Within transition-state theory on HSE06-D3(BJ)//r2SCAN+rVV10 with a ωB97M-V cluster correction, the etch step (*C)2(*CH)CH + CF3(g) → (*C)2(*CH)C• + CHF3(g) (CF3• taking H) on diamond(100)-(2×1), with one H on each dimer atom (1.01 nm² cell) (remark: r2SCAN+rVV10 missed its lab check on barriers; semilocal DFT tends to lower or remove radicals' barriers) is found to have a log10 reaction rate (s⁻¹ per free site, from gas, 1 Torr, 25 °C) of -0.7, a log10 reaction rate (s⁻¹ per free site, from gas, 1 Torr, 250 °C) of 0.7, a log10 reaction rate (s⁻¹ per free site, from gas, 1 Torr, 600 °C) of 1.8 and a log10 k (k in s⁻¹, reaction from the adsorbed state, 25 °C) of 8.0.

V migration by the vacancy mechanism in Ti2AlN in P63/mmc (on Al's site, paired with a vacancy of Al) was studied in RPBE on r2SCAN geometries (remark: not checked against measurements; an upper bound; activation energies built on it missed their lab check), where its Em in the (001) plane equals 0.85 eV and its highest saddle-point energy for solute jumps, relative to the most stable solute–vacancy pair equals 0.75 eV.

Within HSE06, the Mg-vacancy pair (Mg_B–V_N) in hexagonal BN (at the measured lattice, charge -1, spin 1/2, about Cs symmetry, nucleus: N with 3 B at 1.46 to 1.55 Å, 1.55 Å from the atom with the most spin, mean of 2 alike) is found to have an a_iso(¹⁴N) of -1.58 MHz, a ¹⁴N dipolar HFCC A_dip (A∥ = A_iso + 2A_dip) of 1.19 MHz, a CQ(¹⁴N) of 1.15 MHz, a ηQ of 0.11, a net unpaired spin inside the atomic Voronoi polyhedron of 0.019 electrons and an atomic p spin population ρp (PAW sphere) of 0.007 electrons.

An ordered monolayer of the carboxylic acid C9H18O2 (R-COOH → RCOO* + H*, R = octyl, H* on a surface anion) on bare RuO2(110) was studied in r2SCAN+rVV10 on rev-vdW-DF2 geometries (remark: this kind of calculation missed its lab check; r2SCAN+rVV10's magnetism here may be an artefact; at one density or more, not every molecule is bonded to the surface; at one density or more, protons moved, so the layer isn't quite the equation's product; at one density or more, without spin, though the layer may be magnetic), where its SAM packing density with the lowest energy per adsorbate (2.55 vs 3.4 vs 5.1) equals 2.55 molecules/nm².

the reaction cyclo[C(CH3)N(CH3)SiHN(CH3)]* → SiHN(C(CH3)(NCH3))(CH3)* on Ni/Si-terminated NiSi(010) (axes b < a < c) was studied in harmonic transition-state theory on optB88-vdW//rev-vdW-DF2 (remark: the same calculation in rev-vdW-DF2 missed its lab check on barriers), where its log10 kf(200 °C) in s⁻¹ equals 12.2, its log10 kf(300 °C) in s⁻¹ equals 12.4, its log10 kf(400 °C) in s⁻¹ equals 12.5 and its log10(k_rev/s⁻¹) at 300 °C equals 11.2.

A C atom (in C6H18N3Ti; bonded to 3 H and N; C-N 1.46 Å; one of 5 alike) of the adsorbed product of the step Ti(NMe2)4 → Ti(NMe2)3* + NMe2* on Mo(110) (clean surface) (areal coverage of 0.89 per square nanometer) was studied in r2SCAN ΔSCF on r2SCAN+rVV10 geometries (remark: not checked against measurements; the product may have lower forms), where its core-level C 1s binding-energy shift (relative to C bonded to 3 H and N in gaseous Ti(NMe2)4, a mean over 8 such atoms, after adding the adsorbate-free surface's work function) equals -0.51 eV, its initial-state part of the C 1s shift (relative to C bonded to 3 H and N in gaseous Ti(NMe2)4, a mean over 8 such atoms, after adding the adsorbate-free surface's work function) equals 1.73 eV and its final-state (screening) part of the C 1s shift (relative to C bonded to 3 H and N in gaseous Ti(NMe2)4, a mean over 8 such atoms, after adding the adsorbate-free surface's work function) equals -2.24 eV.

a single indium adatom at the B-type step edge, with its triangular microfacet, on rhodium (111) was studied in RPBE, where its E_step − E_terrace (adatom at the lower step edge) equals -0.524 eV.

the aqueous equilibrium [Cu(CN)2(H2O)]⁻ + CN⁻ ⇌ [Cu(CN)3]²⁻ + H2O (ligand, in any protonation state: cyanide) was studied in ωB97M-V/SMD//B3LYP-D4 with no outer waters (remark: this method missed its lab check; the method's mean absolute error on like measurements is 9.3 log units), where its log stability constant (log₁₀ K) at 25 °C equals 6.6 and its standard reaction free energy ΔG° at 25 °C equals -37.4 kJ/mol.

Li replacing Ga at an edge-type threading dislocation with an a-type Burgers vector in GaN in P6_3mc (Burgers vector 1/3⟨11-20⟩, line along [0001], glide plane (1-100), core structure: 5/7 ring, one defect per 10.4 Å of line) was studied in r2SCAN, where its shortest interatomic distance to Li at the core in charge state 0 equals 1.86 angstrom, its net atomic charge of Li at the dislocation core from Löwdin population analysis, charge state 0 equals 0.79 e, its distance of the lowest-energy site from the dislocation core centre, charge state 0 equals 1.4 angstrom and its excess Voronoi volume of its most stable site in the clean dislocation core, for charge state 0 equals 12.8 %.

Within r2SCAN ΔSCF, an O atom (bonded to 2 Hf at 2.05 to 2.17 Å and 2 W at 2.08 to 2.34 Å; 2.4 Å from the defect's centre; 1.8 Å into the monoclinic HfO2(010) from the electrode's outer plane) at interstitial H (1.3 Å outside the electrode's outer plane) in a stack of monoclinic HfO2(010) sandwiched between W(110) electrodes with 5.6 additional O atoms/nm² (remark: atoms' shifts narrowly missed their lab check; one small model of the interface) is found to have an O 1s core-level shift (CLS) referenced to the same atom in the defect-free cell of 0.26 eV.

Within DD-PBE0 on HSE06 geometries, the Y-Zr pair (Y_Al–Zr_Al) in AlN (charge -1, spin 1, about Cs symmetry, nucleus: Al with 4 N at 1.86 to 1.89 Å, 2.91 Å from the atom with the most spin, mean of 2 alike) (remark: sensitive to the k-mesh; the isotropic part lacks core polarization) is found to have a ²⁷Al isotropic hyperfine coupling constant of 2.41 MHz and an axial part b of the aluminum-27 hyperfine interaction (A∥ = A_iso + 2b) of 0.95 MHz.

Si-substituted wurtzite Al0.75Sc0.25N (cation-site fraction 6.25%) with compensating cation vacancies (cation-site fraction 2.08%) (film orientation (0001), 0% biaxial strain, single quasi-random Al32Sc12Si3N48 supercell, lowest unconstrained path located for switching 48 formula units) was studied in LDA (remark: not checked against measurements), where its ferroelectric switching barrier equals 69.3 meV per formula unit.

Cl substituting for Si at the coincidence interface of B20 CoSi(001) with two sheets of graphene (one solute atom per 0.77 nm², matched at 4:15 surface cells, rotated by 15°, graphene strained by 0.8% and -3%) was studied in r2SCAN+rVV10 (remark: the same calculation in r2SCAN missed its lab check; an idealized interface, with no sites tried inside the graphene; r2SCAN probably overstates its magnetism; may not be fully relaxed; the host has moments that may be an artifact; the interface was relaxed in a higher electronic state), where its solute-induced change in the work of separation per solute atom in the Rice-Wang model, solute on the CoSi side after fracture (negative = embrittling) equals -0.83 eV and its change in work of separation per unit area, solute on the CoSi fracture surface equals -0.17 J m-2.

Within RPBE at r2SCAN's lattice, the C interstitial (C_i) in GaAs (charge 0, Cs but nearly C2v symmetry, local vibrational mode: the 2nd highest of 2) (remark: the ground state's spin is unsure) is found to have a harmonic wavenumber for a supercell of 64 lattice sites with single-k-point sampling of 673 1/cm.

Within r2SCAN with semicore states, an O atom (bonded to 4 Zn at 1.94 to 2.25 Å) in non-crystalline In-Zn oxide of metal composition In:Zn = 1:2 (quenched structure 4, no defects) (remark: such values missed their lab check; a learned potential made the glass) is found to have a C_Q(¹⁷O) of 2.36 MHz.

Re on Zr's site in HfZrO4 in P-1 (an ordered alloy) was studied in r2SCAN with HSE06 band edges (remark: spin-orbit coupling matters here, and is left out; less sure for a partly filled d or f shell; a charge may not be stable; the host's gap may be too narrow), where its (0/1-) CTL above the VBM equals 4.53 eV, its (0/1-) CTL below the CBM equals 0.85 eV, its (1-/2-) CTL above the VBM equals 4.65 eV, its (1-/2-) CTL below the CBM equals 0.73 eV, its (2-/3-) CTL above the VBM equals 4.68 eV and its (2-/3-) CTL below the CBM equals 0.70 eV.

Within r2SCAN, TaAl3 in I4/mmm (D022 structure, in compression along [110], other stresses relaxed) is found to have an elastic strain energy per atom under a compressive strain of 12% of 331.6 meV/atom.

The Ta-H pair (Ta_Zr–H_i) in m-ZrO2 (charge -1, spin 1/2, about C1 symmetry, nucleus: O with 3 Zr at 2.14 to 2.23 Å and 1 Ta at 2.23 Å, 2.23 Å from the atom with the most spin) was studied in HSE06, where its Fermi contact hyperfine coupling a_iso of ¹⁷O equals 0.27 MHz, its ¹⁷O dipolar hyperfine coupling T (A∥ = a_iso + 2T) equals -3.33 MHz, its ¹⁷O quadrupolar coupling constant CQ equals -1.24 MHz, its ηQ equals 0.25, its net unpaired spin inside the atomic Voronoi polyhedron equals 0.033 electrons and its atomic p spin population ρp (PAW sphere) equals 0.005 electrons.

Within rev-vdW-DF2//r2SCAN+rVV10, the removal of one surface atom as SiBr4(g) on 8.2 Br atoms nm⁻² on initially bare CoSi2(111) ending in a Si-Co-Si trilayer (cell area 1.10 nm²) (remark: not checked against measurements; an upper bound) is found to have a lowest removal energy found among the sites, with any ligands supplied by the surface of 3.46 eV.

the gas-phase ligand exchange Ir(CH2CHCHCH2)Cp + AlCl3 → Ir(CH2CHCHCH2)Cl + AlCpCl2 was studied in r2SCAN-D4//ωB97X-D3(BJ) (remark: not checked against measurements), where its ΔrH(298 K) equals 145.6 kJ/mol.

Within PBE0-D3(BJ)//ωB97X-D3(BJ), gaseous Ge(OH)(iPr-amd) (name: (N,N'-diisopropylacetamidinato)(hydroxo)germanium) (remark: not checked against measurements) is found to have a vertical ionization energy of 7.68 eV and an adiabatic ionisation energy of 7.19 eV.

Sb_4/ZnO(10-10) (wurtzite, bare surface) (best structure from the search, no reaction with the substrate) was studied in r2SCAN+rVV10 (remark: this method missed its lab check; the flat form isn't level), where its binding energy per atom relative to isolated adatoms (positive = bound) equals 0.97 eV, its energy required to detach a single atom from the cluster onto the bare surface as an isolated adatom equals 1.39 eV, its binding energy per atom relative to free atoms (positive = bound) equals 2.78 eV and its energy cost of dividing into two surface-bound clusters with 2 and 2 atoms equals 0.76 eV.

The band of the Ge-H stretch of GeH2 bonded to C and Si (the lower in wavenumber of 2 such; one mode per cell) at the reacting site after the step GeH3CH3(g) → GeH2CH3* + H* (at the two atoms of one dimer (bare Si and bare Si)) on clean Si(001)-2×1 (2.4 nm² cell) was studied in PBEsol (remark: the product may have lower forms), where its d_avg of the bonds involved in the stretching mode equals 1.544 angstrom.

Within LDA, monoclinic (P21/c) Hf0.75Zr0.25O2 with Ga on 12.5% of the cation sites and compensating vacancies on 3.12% of the O sites (stress-free, one quasi-random Hf21Zr7Ga4O62 cell) (remark: not checked against measurements) is found to have a one third of the trace of the optical dielectric tensor of 4.94.